Simulation summary

Q: What does r²SCAN give for Sc₃RuIr₂Ge₃ (Amm2)?
A: The interband contribution to ε2 at 3 eV is 18 and the interband contribution to ε2 at 5 eV is 10.